{"compound": "LaNb4O6", "space_group": "P4/mmm, #123", "method": "r2SCAN meta-GGA", "states at the Fermi level per eV per atom of its element (La 5d)": 0.16, "states at the Fermi level per eV per atom of its element (La 4f)": 0.27, "states at the Fermi level per eV per atom of its element (Nb 4d)": 0.79, "states at the Fermi level per eV per atom of its element (O 2p)": 0.087}
{"compound": "CSSc4", "space_group": "Imma, #74", "method": "r2SCAN meta-GGA", "states at the Fermi level per eV per atom of its element (Sc 3d)": 0.84, "states at the Fermi level per eV per atom of its element (C 2p)": 0.071, "states at the Fermi level per eV per atom of its element (S 3p)": 0.027}
{"compound": "Er3Pt4", "space_group": "R-3, #148", "method": "r2SCAN meta-GGA", "states at the Fermi level per eV per atom of its element (Er 5d)": 0.36, "states at the Fermi level per eV per atom of its element (Pt 5d)": 0.11}
{"compound": "Y8NiGa2", "space_group": "C2/m", "method": "r2SCAN meta-GGA", "states at the Fermi level per eV per atom of its element (Y 4d)": 0.80, "states at the Fermi level per eV per atom of its element (Ni 3d)": 0.46, "states at the Fermi level per eV per atom of its element (Ga 4s)": 0.014, "states at the Fermi level per eV per atom of its element (Ga 4p)": 0.23}
{"compound": "AuGaNi4", "space_group": "C2/m, #12", "method": "r2SCAN meta-GGA", "states at the Fermi level per eV per atom of its element (Ni 3d)": 1.23, "states at the Fermi level per eV per atom of its element (Au 5d)": 0.21, "states at the Fermi level per eV per atom of its element (Ga 4s)": 0.071, "states at the Fermi level per eV per atom of its element (Ga 4p)": 0.20}
{"compound": "As5Ba8Se", "space_group": "I-4, #82", "method": "r2SCAN+rVV10", "states at the Fermi level per eV per atom of its element (Ba 5d)": 0.26, "states at the Fermi level per eV per atom of its element (As 4s)": 0.006, "states at the Fermi level per eV per atom of its element (As 4p)": 1.73, "states at the Fermi level per eV per atom of its element (Se 4p)": 0.097}
{"compound": "MnSiON", "space_group": "Pca21", "method": "r2SCAN meta-GGA", "states at the Fermi level per eV per atom of its element (Mn 3d)": 0.045, "states at the Fermi level per eV per atom of its element (Si 3p)": 0.026, "states at the Fermi level per eV per atom of its element (O 2p)": 0.010, "states at the Fermi level per eV per atom of its element (N 2p)": 0.030}
{"compound": "Ba2Ge5Rh4", "space_group": "Cmcm, #63", "method": "r2SCAN meta-GGA", "states at the Fermi level per eV per atom of its element (Ba 5d)": 0.16, "states at the Fermi level per eV per atom of its element (Rh 4d)": 0.30, "states at the Fermi level per eV per atom of its element (Ge 4s)": 0.007, "states at the Fermi level per eV per atom of its element (Ge 4p)": 0.18}
{"compound": "Al4LaNi2Y", "space_group": "Amm2, #38", "method": "r2SCAN meta-GGA", "states at the Fermi level per eV per atom of its element (La 5d)": 0.82, "states at the Fermi level per eV per atom of its element (La 4f)": 0.057, "states at the Fermi level per eV per atom of its element (Y 4d)": 0.65, "states at the Fermi level per eV per atom of its element (Ni 3d)": 0.28, "states at the Fermi level per eV per atom of its element (Al 3p)": 0.32}
{"compound": "Mg8Sn4Bi", "space_group": "Pm-3m", "method": "r2SCAN meta-GGA", "states at the Fermi level per eV per atom of its element (Sn 5s)": 0.028, "states at the Fermi level per eV per atom of its element (Sn 5p)": 0.20, "states at the Fermi level per eV per atom of its element (Bi 6s)": 0.037, "states at the Fermi level per eV per atom of its element (Bi 6p)": 0.63}
{"compound": "Sr2NiRh3As4", "space_group": "P-4m2", "method": "r2SCAN meta-GGA", "states at the Fermi level per eV per atom of its element (Sr 4d)": 0.37, "states at the Fermi level per eV per atom of its element (Ni 3d)": 0.91, "states at the Fermi level per eV per atom of its element (Rh 4d)": 0.73, "states at the Fermi level per eV per atom of its element (As 4s)": 0.056, "states at the Fermi level per eV per atom of its element (As 4p)": 0.42}
{"compound": "CuLa2Rh4Sb3", "space_group": "P-4m2, #115", "method": "r2SCAN meta-GGA", "states at the Fermi level per eV per atom of its element (La 5d)": 0.45, "states at the Fermi level per eV per atom of its element (La 4f)": 0.063, "states at the Fermi level per eV per atom of its element (Rh 4d)": 0.53, "states at the Fermi level per eV per atom of its element (Cu 3d)": 0.12, "states at the Fermi level per eV per atom of its element (Sb 5s)": 0.011, "states at the Fermi level per eV per atom of its element (Sb 5p)": 0.28}
{"compound": "La3Zn11", "space_group": "Immm, #71", "method": "r2SCAN meta-GGA", "states at the Fermi level per eV per atom of its element (La 5d)": 1.12, "states at the Fermi level per eV per atom of its element (La 4f)": 0.10, "states at the Fermi level per eV per atom of its element (Zn 3d)": 0.008}
{"compound": "Mn2FeGeC", "space_group": "C2/m", "method": "r2SCAN meta-GGA", "states at the Fermi level per eV per atom of its element (Mn 3d)": 0.52, "states at the Fermi level per eV per atom of its element (Fe 3d)": 0.31, "states at the Fermi level per eV per atom of its element (Ge 4s)": 0.037, "states at the Fermi level per eV per atom of its element (Ge 4p)": 0.24, "states at the Fermi level per eV per atom of its element (C 2p)": 0.11}
{"compound": "NiSn6Sr2", "space_group": "Amm2, #38", "method": "r2SCAN meta-GGA", "states at the Fermi level per eV per atom of its element (Sr 4d)": 0.36, "states at the Fermi level per eV per atom of its element (Ni 3d)": 0.45, "states at the Fermi level per eV per atom of its element (Sn 5s)": 0.029, "states at the Fermi level per eV per atom of its element (Sn 5p)": 0.35}
{"compound": "CaInMg", "space_group": "P63/mmc, #194", "method": "r2SCAN meta-GGA", "states at the Fermi level per eV per atom of its element (Ca 3d)": 0.40, "states at the Fermi level per eV per atom of its element (In 5s)": 0.015, "states at the Fermi level per eV per atom of its element (In 5p)": 0.66}
{"compound": "ScMgPdIn", "space_group": "F-43m", "method": "r2SCAN meta-GGA", "states at the Fermi level per eV per atom of its element (Sc 3d)": 1.03, "states at the Fermi level per eV per atom of its element (Pd 4d)": 0.30, "states at the Fermi level per eV per atom of its element (In 5s)": 0.033, "states at the Fermi level per eV per atom of its element (In 5p)": 0.49}
{"compound": "Nb7O9Sr", "space_group": "P4/mmm, #123", "method": "r2SCAN meta-GGA", "states at the Fermi level per eV per atom of its element (Sr 4d)": 0.030, "states at the Fermi level per eV per atom of its element (Nb 4d)": 0.46, "states at the Fermi level per eV per atom of its element (O 2p)": 0.037}
{"compound": "Sb3Ti5", "space_group": "P63/mcm, #193", "method": "r2SCAN meta-GGA", "states at the Fermi level per eV per atom of its element (Ti 3d)": 0.98, "states at the Fermi level per eV per atom of its element (Sb 5s)": 0.005, "states at the Fermi level per eV per atom of its element (Sb 5p)": 0.064}
{"compound": "Ca2Ni3PdSb4", "space_group": "P-4m2", "method": "r2SCAN meta-GGA", "states at the Fermi level per eV per atom of its element (Ca 3d)": 0.28, "states at the Fermi level per eV per atom of its element (Ni 3d)": 0.63, "states at the Fermi level per eV per atom of its element (Pd 4d)": 0.33, "states at the Fermi level per eV per atom of its element (Sb 5s)": 0.065, "states at the Fermi level per eV per atom of its element (Sb 5p)": 0.41}
{"compound": "As4Hf2Pd4Zr", "space_group": "Pm, #6", "method": "r2SCAN meta-GGA", "states at the Fermi level per eV per atom of its element (Hf 5d)": 0.18, "states at the Fermi level per eV per atom of its element (Zr 4d)": 0.12, "states at the Fermi level per eV per atom of its element (Pd 4d)": 0.055, "states at the Fermi level per eV per atom of its element (As 4s)": 0.004, "states at the Fermi level per eV per atom of its element (As 4p)": 0.053}
{"compound": "Bi4PtRh", "space_group": "P21/c, #14", "method": "r2SCAN+rVV10", "states at the Fermi level per eV per atom of its element (Rh 4d)": 0.45, "states at the Fermi level per eV per atom of its element (Pt 5d)": 0.17, "states at the Fermi level per eV per atom of its element (Bi 6s)": 0.030, "states at the Fermi level per eV per atom of its element (Bi 6p)": 0.73}
{"compound": "CHgNbZr", "space_group": "P-3m1, #164", "method": "r2SCAN meta-GGA", "states at the Fermi level per eV per atom of its element (Zr 4d)": 0.66, "states at the Fermi level per eV per atom of its element (Nb 4d)": 0.40, "states at the Fermi level per eV per atom of its element (Hg 5d)": 0.028, "states at the Fermi level per eV per atom of its element (C 2p)": 0.082}
{"compound": "Tb6Al3Si", "space_group": "I4/mcm", "method": "r2SCAN meta-GGA", "states at the Fermi level per eV per atom of its element (Tb 5d)": 0.67, "states at the Fermi level per eV per atom of its element (Al 3p)": 0.20, "states at the Fermi level per eV per atom of its element (Si 3p)": 0.16}
{"compound": "CSc2Sn", "space_group": "R-3m, #166", "method": "r2SCAN meta-GGA", "states at the Fermi level per eV per atom of its element (Sc 3d)": 0.54, "states at the Fermi level per eV per atom of its element (Sn 5s)": 0.030, "states at the Fermi level per eV per atom of its element (Sn 5p)": 0.30, "states at the Fermi level per eV per atom of its element (C 2p)": 0.019}
{"compound": "HgO2Pt", "space_group": "R-3m, #166", "method": "r2SCAN meta-GGA", "states at the Fermi level per eV per atom of its element (Hg 5d)": 0.005, "states at the Fermi level per eV per atom of its element (Pt 5d)": 0.64, "states at the Fermi level per eV per atom of its element (O 2p)": 0.21}
{"compound": "AuPtSr2", "space_group": "Amm2, #38", "method": "r2SCAN meta-GGA", "states at the Fermi level per eV per atom of its element (Sr 4d)": 0.37, "states at the Fermi level per eV per atom of its element (Pt 5d)": 0.12, "states at the Fermi level per eV per atom of its element (Au 5d)": 0.031}
{"compound": "As4Pd3RhSr2", "space_group": "P-4m2, #115", "method": "r2SCAN meta-GGA", "states at the Fermi level per eV per atom of its element (Sr 4d)": 0.37, "states at the Fermi level per eV per atom of its element (Rh 4d)": 1.28, "states at the Fermi level per eV per atom of its element (Pd 4d)": 0.38, "states at the Fermi level per eV per atom of its element (As 4s)": 0.053, "states at the Fermi level per eV per atom of its element (As 4p)": 0.54}
{"compound": "Au6Mg5Zn", "space_group": "Immm, #71", "method": "r2SCAN meta-GGA", "states at the Fermi level per eV per atom of its element (Au 5d)": 0.044, "states at the Fermi level per eV per atom of its element (Zn 3d)": 0.005}
{"compound": "BaCa2RhSr", "space_group": "P4/mmm, #123", "method": "r2SCAN meta-GGA", "states at the Fermi level per eV per atom of its element (Ba 5d)": 0.72, "states at the Fermi level per eV per atom of its element (Sr 4d)": 0.50, "states at the Fermi level per eV per atom of its element (Ca 3d)": 0.28, "states at the Fermi level per eV per atom of its element (Rh 4d)": 0.12}
{"compound": "Ga9Mg3Pd2", "space_group": "Immm, #71", "method": "r2SCAN meta-GGA", "states at the Fermi level per eV per atom of its element (Pd 4d)": 0.18, "states at the Fermi level per eV per atom of its element (Ga 4s)": 0.042, "states at the Fermi level per eV per atom of its element (Ga 4p)": 0.23}
{"compound": "LiPdPtGa", "space_group": "I-4m2", "method": "r2SCAN meta-GGA", "states at the Fermi level per eV per atom of its element (Pd 4d)": 0.13, "states at the Fermi level per eV per atom of its element (Pt 5d)": 0.14, "states at the Fermi level per eV per atom of its element (Ga 4s)": 0.052, "states at the Fermi level per eV per atom of its element (Ga 4p)": 0.29}